Computed values

[r2SCAN+rVV10] NH2/H-terminated Si(100)-(2×1) (one of each per dimer, all NH2 on the same side of the dimer row), band of the symmetric N-H stretch of weakly hydrogen-bonded NH2 bonded to Si (one mode per cell) at the reacting site after the step N-H* + MoO2Cl2 → N-MoO2Cl* + HCl, A_cell = 1.2 nm² (remark: the product may have lower forms): harmonic vibrational frequency = 3505 cm⁻¹, harmonic frequency with H replaced by D = 2533 cm⁻¹
[r²SCAN] low quartz (silicon dioxide), C_O–C_Si complex, charge +2, C1 symmetry, local vibrational mode: the 4th highest of 4, shared by the defect's C and C, in a phonon gap (remark: its lab check passed, but had no case like this): harmonic frequency = 1004 cm⁻¹, harmonic frequency with both ¹²C atoms of the defect replaced by ¹³C = 980 cm⁻¹